When gaseous Te(OH)(OEt) (name: ethoxo(hydroxo)tellurium) is calculated with ωB97X-D3(BJ), the shortest Te-O distance (center to ligand) is 1.933 Å, the longest Te-O distance (center to ligand) is 1.950 Å and the O-Te-O angle is 99 degrees.
We ran ωB97X-D3(BJ) on gaseous Te(OH)(OiPr)⁺ (doublet, cation of: hydroxo(isopropoxo)tellurium) and found that its shortest Te-O distance (center to ligand) is 1.869 Å, its longest Te-O distance (center to ligand) is 1.875 Å and its O-Te-O angle is 94 degrees.
When gaseous Te(OH)2⁺ (doublet, cation of: dihydroxotellurium) is calculated with ωB97X-D3(BJ), the shortest Te-O distance (center to ligand) is 1.864 Å, the longest Te-O distance (center to ligand) is 1.881 Å and the O-Te-O angle is 94 degrees.
We ran ωB97X-D3(BJ) on gaseous Te(OMe)2⁺ (doublet, cation of: dimethoxotellurium) and found that its shortest Te-O distance (center to ligand) is 1.860 Å, its longest Te-O distance (center to ligand) is 1.877 Å and its O-Te-O angle is 96 degrees.
When gaseous TeO2⁺ (doublet, cation of: tellurium dioxide) is calculated with ωB97X-D3(BJ), the shortest Te-O distance (center to ligand) is 1.739 Å, the longest Te-O distance (center to ligand) is 1.898 Å and the O-Te-O angle is 101 degrees.
When gaseous TeO2(OH)⁺ (singlet, rearranged, cation of: hydroxodioxotellurium) is calculated with ωB97X-D3(BJ), the shortest Te-O distance is 1.849 Å.
We ran ωB97X-D3(BJ) on gaseous TeO2F⁺ (singlet, rearranged, cation of: fluorodioxotellurium) and found that its shortest Te-O distance is 1.889 Å and its Te-F distance is 1.822 Å.